{"compound": "CH2CHCH2O(ads) → CH2CHCHO(ads) + H(ads) on the Ru(0001) surface", "method": "RPBE//rev-vdW-DF2", "activation barrier from the adsorbed reactant [eV]": 0.48}
{"compound": "CH3NCH2(ads) → CH3NCH(ads) + H(ads) on the Mo(110) surface", "method": "rev-vdW-DF2", "remark": "this method missed its lab check", "activation barrier from the adsorbed reactant [eV]": 0.35, "energy of the transition state relative to the gas-phase reactant [eV]": -2.31}